[r²SCAN] silicon dangling bond back-bonded to three N atoms with an Cl atom added, near the interface of Si3N4 on the polar faces of Al0.25Ga0.75N, 5.1 Å inside the a-Si3N4 layer, measured from interface 2 with the N-face (000-1) of Al0.25Ga0.75N (remark: one site in one model; the site was built around H, so may be tight; a lower structure may be missing; not checked against measurements): passivation reaction energy E_r (products minus reactants) using Cl2 molecules as the reference, with the Fermi level halfway between the Al0.25Ga0.75N band edges = -2.43 eV, HCl-based passivation reaction energy with 1/2 H2 by-product (negative if exothermic), Fermi energy at mid-gap of Al0.25Ga0.75N = -1.46 eV